Sn2GeSi in R3m, No. 160, (11-20)-oriented surface, H-passivated thin film, t = 8.7 Å by PET-OMAD-S (machine-learned potential) → surface energy relative to the bulk and H2 molecules 0.355 J/m²
wurtzite silicon carbide, (10-10)-oriented surface, H-passivated thin film, t = 16.0 Å by SCAN (remark: doubtful: it includes the strain energy of another functional's geometry) → surface energy relative to the bulk and H2 molecules -0.011 J/m²
wurtzite SiGe in P63mc, (10-10) surface, 13.6 Å film, hydrogen-capped by optB88-vdW (remark: doubtful: it includes the strain energy of another functional's geometry) → surface energy relative to the bulk and H2 molecules 0.366 J/m²
SnGe in Pmna, No. 53, (100)-oriented surface, H-passivated thin film, t = 8.6 Å by PBEsol → surface energy relative to the bulk and H2 molecules 0.356 J/m²
c-silicon, (001)-oriented surface, H-passivated thin film, t = 5.5 Å by WC (remark: doubtful: it includes the strain energy of another functional's geometry) → surface energy relative to the bulk and H2 molecules 0.475 J/m²
Ge in P43212, (001) surface, 8.9 Å film, hydrogen-capped by PBE+rVV10L (remark: doubtful: it includes the strain energy of another functional's geometry) → surface energy relative to the bulk and H2 molecules 0.636 J/m²
zinc-blende SiSn, (110)-oriented surface, H-passivated thin film, t = 4.3 Å by PBEsol (remark: doubtful: it includes the strain energy of another functional's geometry) → surface energy relative to the bulk and H2 molecules 0.285 J/m²
diamond (carbon), (111)-oriented surface, H-passivated thin film, t = 4.1 Å by PBEsol → surface energy relative to the bulk and H2 molecules -0.938 J/m²
SnSi2Ge3 in P3m1, No. 156, (11-20)-oriented surface, H-passivated thin film, t = 4.1 Å by SevenNet-l3i5 (machine-learned potential) → surface energy relative to the bulk and H2 molecules 0.351 J/m²
SnSi2 in P3m1, (11-20) surface, 4.1 Å film, hydrogen-capped by r²SCAN+D3(BJ) (remark: doubtful: it includes the strain energy of another functional's geometry) → surface energy relative to the bulk and H2 molecules 0.261 J/m²
α-tin in Fd-3m, No. 227, (110)-oriented surface, H-passivated thin film, t = 7.0 Å by PBE → surface energy relative to the bulk and H2 molecules 0.445 J/m²
Si5C in I-4m2, (100) surface, 7.1 Å film, hydrogen-capped by PBEsol → surface energy relative to the bulk and H2 molecules -0.298 J/m²